Calculations on an F atom (bonded to Ta; one of 3 alike) of intact adsorbed TaF5 on amorphous HfO2 with 6.7 OH per nm² (coverage 0.84 per nm²) with HSE06 ΔSCF on r²SCAN+rVV10 geometries (remark: its lab check passed, but had no case like this; one small patch, and a learned potential made the glass) yield a F 1s binding energy (referenced to the vacuum level of the adsorbate-free surface, calibrated to one measured line) of 689.70 eV.

Calculations on an F atom (bonded to Xe) of intact adsorbed XeF2 on clean anatase TiO2(101) (adsorbate coverage of 0.86 per nm²) with HSE06 ΔSCF on r²SCAN+rVV10 geometries (remark: its lab check passed, but had no case like this; at best metastable, as a reacted form is lower; less sure, as electrons probably drifted into a level that the hole pulls down) yield a F 1s binding energy (referenced to the vacuum level of the adsorbate-free surface, calibrated to one measured line) of 691.04 eV.